Simulation summary

optB88-vdW//r2SCAN+rVV10 gives the reaction O-H* + Ru(cymene)(chd) → O-Ru(chd)(cymene·H)* (Ru(cymene)(chd) = (1,3-cyclohexadiene)(p-cymene)ruthenium) at a full inhibitor layer of (dimethylamino)trimethylsilane (bound by SiMe3(NMe2) + H* → SiC3H9* + C2H7N; 2.8 per nm²) on a-SiO2 (4.1 OH/nm²) (simulation cell cross-section 1.45 nm²) (remark: not checked against measurements; from a constrained structure, not a true saddle; includes a rearrangement of the surface; one patch of a glass that a learned potential made; the slab has a lower form) an energy of the transition state with respect to the separated reactants of 3.44 eV, an activation barrier relative to the adsorbed state of 4.43 eV and a ΔE_TS = E_TS(with inhibitor) − E_TS(without inhibitor), best site on each surface of 3.51 eV.